Simulation summary

We ran r2SCAN on (001) cleavage through a layer of substitutional Sb on Si sites in MoSi2 (I4/mmm) (C11b structure with 2.44 Sb atoms per nm² (equivalently 1 per 4 2D primitive cells), neutral cell, separation between planes 1.33 Å apart, both cleavage faces terminated by Si) and found that its rigid-body separation energy E_sep at a crack opening of 0.25 Å is 0.351 J/m2, its rigid-body separation energy E_sep at a crack opening of 0.45 Å is 0.910 J/m2, its rigid-body separation energy E_sep at a crack opening of 0.57 Å is 1.283 J/m2, its rigid-body separation energy E_sep at a crack opening of 0.65 Å is 1.533 J/m2, its rigid-body separation energy E_sep at a crack opening of 0.9 Å is 2.270 J/m2 and its rigid-body separation energy E_sep at a crack opening of 1.4 Å is 3.287 J/m2. We ran r2SCAN+rVV10 on a surface O atom (bonded to Si, and to Si of the adsorbate; 0.5 Å below the adsorbate-free surface's top heavy atom; one of 3 alike) beside the adsorbed product of the step O-H* + (O)2Si(OEt)2* → (O)3Si(OEt)* + EtOH (earlier: Si(OEt)4 binds at O-H and loses OEt as EtOH, then the grafted group loses OEt as EtOH to another O-H) on amorphous SiO2 with 4.1 OH per nm² (coverage 0.69 per nm²) (remark: one small patch, and a learned potential made the glass; the surface is metastable, as it has a lower form; the product may have lower forms) and found that its d(O–Si) is 1.65 Å and its O–Si(ads) bond length is 1.65 Å.